Calculated properties

Task: estimate the r2SCAN+U result for MnUO4 [Imma].
Answer: largest local moment 4.12 μB, spontaneous magnetization 0.74 T and FM stabilisation energy against the most favourable competing order 6 meV per magnetic atom

Task: estimate the r2SCAN meta-GGA result for monoclinic Sc2Cr4Al3C3 (scandium chromium aluminum carbide) [C2/m].
Answer: bulk modulus B 141 GPa